First-principles data

We ran DD-RSH-CAM on interstitial As in wurtzite CdS (P63mc) (remark: this charge state isn't settled) and found that its nearest-neighbour As–S distance, charge state +3 is 2.30 Å, its nearest-neighbour As–S distance, charge state +1 is 2.27 Å, its nearest-neighbour As–S distance, charge state 0 is 2.23 Å and its nearest-neighbour As–S distance, charge state -1 is 2.27 Å.